Simulation summary

formula; space group; functional; remark; formation enthalpy [eV per atom]
Sr2Cu3AuSn4; P1; WC; doubtful: it includes the strain energy of another functional's geometry; -0.41
Sn₃Ge₂; R3m; DFT-r2SCAN; -; 0.05
WReSe₄; Pmmn; PET-OMat-S (machine-learned potential); doubtful: it includes the strain energy of another functional's geometry; -0.34
LaYScAlO6; R3; SevenNet-l3i5+D3(BJ) (machine-learned potential); -; -3.36
wurtzite-stannite MgCu₂SiS₄; -; DFT-PBEsol; -; -0.75
CrPt2Al; P4/mmm; MACE-MPA-0 (machine-learned potential); -; -0.59
Zr₄CoNi₃Si₄; Pm; DFT-PBEsol; -; -0.97
Pt4Al3In3; Cm; DFT-HSE06; -; -0.88
Hf₂PdH₂; I4/mmm; rev-vdW-DF2; doubtful: it includes the strain energy of another functional's geometry; -0.55
Hf₂Ta₃VC₆; C2/m; DFT-r2SCAN; -; -0.84
Pt₃Ni₂Au; P4/mmm; DFT (LDA); doubtful: it includes the strain energy of another functional's geometry; 0.00
LaRu₂GeP; I4mm; PET-OMat-S (machine-learned potential); -; -0.88
Pb₂ScBiO₆; R3̄; DFT (LDA); doubtful: it includes the strain energy of another functional's geometry; -1.88
La₂Ni₂Ga; C2/c; DFT-PBEsol; -; -0.48
MgRhNiIn; F4̄3m; DFT-HSE06; doubtful: it includes the strain energy of another functional's geometry; -0.49
Ag₃O; P3̄1m; BEEF-vdW; -; -0.10
Sc4AsTe4; C2/m; DFT-PBEsol; -; -1.31
PbCd₂Sn₂Te₅; Cm; DFT-r2SCAN; -; -0.36
Fe₂CoPd₈; C2/m; DFT-PBEsol; doubtful; -0.06
Ba₄Hg₂AsP₃; P1; DFT-r2SCAN; doubtful: it includes the strain energy of another functional's geometry; -1.01
Pd₅Zn₂Al; I4/mmm; DFT-HSE06; doubtful: it includes the strain energy of another functional's geometry; -0.76
Rh₅InAl₄; P4/mmm; optB86b-vdW; doubtful: it includes the strain energy of another functional's geometry; -0.93
Co3PtNi2Cu2Al8; I4mm; DFT-PBEsol; -; -0.56
ZnInSn; F4̄3m; r2SCAN+rVV10; -; 0.07